Hg$_{2}$Sn [Fm$\bar{3}$m] was studied in PET-OMat-S (machine-learned potential), where its softest optical mode frequency at q = 0 (negative if unstable) equals 55.86 cm-1.

CsLuAg$_{8}$Sb$_{4}$ [C2/m] was studied in PET-OMAD-S (machine-learned potential), where its softest optical mode frequency at q = 0 (negative if unstable) equals 33.81 cm-1.

Within GGA-PBEsol, rock-salt CsCl (+1% uniaxial strain parallel to [111]) is found to have a softest optical mode frequency at q = 0 (negative if unstable) of 97.15 cm-1, an average high-frequency dielectric constant of 2.497, a directionally averaged long-wavelength refractive index of 1.580 and a n$_{e}$ − n$_{o}$ of 0.003. As measured, unstrained CsCl (Fm-3m) has a refractive index of 1.534 (at 589 nm, 6-coordinate polymorph). As measured, unstrained CsCl (Pm-3m) has an electronic permittivity of 2.63 (290 K).

Within GGA-PBEsol, ScNbO$_{4}$ [P2$_{1}$] is found to have a softest optical mode frequency at q = 0 (negative if unstable) of 115.2 cm-1.

YAlN2 [R-3m] was studied in DFT-LDA, where its softest optical mode frequency at q = 0 (negative if unstable) equals 175.4 cm-1.

Within MACE-MPA-0+D3(BJ) (machine-learned potential), Hg$_{4}$BeTe$_{5}$ [Imm2] is found to have a softest optical mode frequency at q = 0 (negative if unstable) of 13.75 cm-1.

ordered InP$_{0.5}$Sb$_{0.5}$ [P3m1] (+1.5% uniaxial strain parallel to [0001]) was studied in DFT-LDA, where its softest optical mode frequency at q = 0 (negative if unstable) equals 37.11 cm-1.

Ga$_{6}$SeS$_{5}$ [Cm] was studied in SevenNet-l3i5+D3(BJ) (machine-learned potential), where its softest optical mode frequency at q = 0 (negative if unstable) equals 54.96 cm-1.